First-principles data

crystal  system  theory  remark  average zirconium Born charge along a [e]  bb component of the Born effective charge tensor averaged over Zr sites [e]  average Born effective charge of Zr along the c axis [e]  average oxygen Born charge along a [e]  bb component of the Born effective charge tensor averaged over O sites [e]  average Born effective charge of O along the c axis [e]
perovskite SrZrO3 supercell of 8 formula units with 2 Sr replaced by La and another 1 Sr removed  Pm-symmetry configuration, lowest in energy of those found, stress σ = 0, pseudocubic directions with c ≥ b ≥ a  PBEsol on r2SCAN+rVV10 geometries  not checked against measurements  5.86  5.84  5.83  -2.80  -2.80  -2.81
perovskite BaZrO3 with 2 La for Ba and 1 Ba vacancy in 8 formula units  lowest arrangement found, stress-free, space group Pm, pseudocubic axes a ≤ b ≤ c  PBEsol on r2SCAN+rVV10 geometries  not checked against measurements  6.01  5.84  6.01  -2.89  -2.87  -2.91